monoclinic hafnium oxide, pair made of Hf-site La and a Li interstitial (La(Hf)–Liᵢ), charge +2, spin 1, about C1 symmetry, nucleus: O with 2 Hf at 2.05 to 2.10 Å, 1 O at 2.10 Å and 1 La at 2.35 Å, 3.31 Å from the atom with the most spin; DD-PBE0 on HSE06 geometries; isotropic ¹⁷O HFCC: -26.9 MHz; ¹⁷O anisotropic HFCC A_aniso (A∥ = A_iso + 2A_aniso): -39.4 MHz; eQV_zz/h at the ¹⁷O nucleus: -7.83 MHz; net unpaired spin inside the atomic Voronoi polyhedron: 0.471 electrons
alpha-alumina in R3̄c, no. 167, pair made of Al-site Ca and O-site N (Ca(Al)–N(O)), charge -1, spin 1/2, about C1 symmetry, nucleus: O with 4 Al at 1.85 to 1.99 Å, 2.59 Å from the atom with the most spin; HSE06; isotropic ¹⁷O HFCC: -13.5 MHz; ¹⁷O anisotropic HFCC A_aniso (A∥ = A_iso + 2A_aniso): -6.89 MHz; eQV_zz/h at the ¹⁷O nucleus: 2.39 MHz; quadrupole asymmetry parameter: 0.53; net unpaired spin inside the atomic Voronoi polyhedron: 0.038 electrons; s-orbital spin population in the atom's PAW sphere: 0.002 electrons
baddeleyite (zirconia), Zr-site Ni (Ni(Zr)), charge 0, spin 1, about C1 symmetry, nucleus: O with 3 Zr at 2.03 to 2.18 Å, 4.52 Å from the atom with the most spin; PBEsol on HSE06 geometries (remark: a lower, rearranged state exists; not a gapped ground state in this method); isotropic ¹⁷O HFCC: -1.56 MHz; ¹⁷O anisotropic HFCC A_aniso (A∥ = A_iso + 2A_aniso): -3.75 MHz; eQV_zz/h at the ¹⁷O nucleus: -1.08 MHz; net unpaired spin inside the atomic Voronoi polyhedron: 0.047 electrons